Simulation summary

Compound; Symmetry; Method; Formation energy per atom [eV/atom]
orthorhombic SnPtLaSi; Cmcm, No. 63; optB88-vdW; -0.88